{"formula": "monoclinic Ni6TeSe7", "sg": "#8", "xc": "r2SCAN+rVV10", "avg. NN distance at the Ni site (6 neighbors) [Å]": 2.386}